Formula & Space group & Case & Method & Remark & Result \\
\hline
WFeIr$_2$ & I4/mmm, No. 139 & - & mBEEF & - & DOS near E$_F$ (about ±0.2 eV) 0.541 states/eV per atom; mean Fermi speed 5.496 10⁵ m/s; spin polarisation in the vicinity of the Fermi level -12.84 %; maximum spin magnetic moment on a single atom 2.764 μB \\
La$_2$YNi & P4mm, No. 99 & (110) facet, 9.8 Å film & DFT-PBEsol & doubtful & DOS near E$_F$ (about ±0.2 eV) 1.131 states/eV per atom \\
IrCo$_2$Al & - & slab model of the (110) surface, about 7 Å thick, with Ag for the outermost Al & DFT-HSE06 & - & DOS near E$_F$ (about ±0.2 eV) 0.258 states/eV per atom; spin polarisation in the vicinity of the Fermi level -1.72 %; maximum spin magnetic moment on a single atom 2.155 μB \\
Y2Pd2Au & P4/mbm & - & N12-SX & doubtful & DOS near E$_F$ (about ±0.2 eV) 0.373 states/eV per atom \\
NiCu$_2$Sn$_4$ & C2/m, No. 12 & (001) facet, 10.3 Å film & DFT-r2SCAN & - & DOS near E$_F$ (about ±0.2 eV) 0.373 states/eV per atom \\
Sr$_2$IrO$_3$ & Immm, No. 71 & (100) facet, 5.5 Å film & HSEsol & - & DOS near E$_F$ (about ±0.2 eV) 0.314 states/eV per atom \\
In$_8$Se & - & slab model of the (100) surface, about 11 Å thick, with Al for the outermost In & DFT-HSE06 & doubtful & DOS near E$_F$ (about ±0.2 eV) 0.325 states/eV per atom \\
Ta2NiSi2 & C2/m & - & DFT (LDA) & - & DOS near E$_F$ (about ±0.2 eV) 0.203 states/eV per atom \\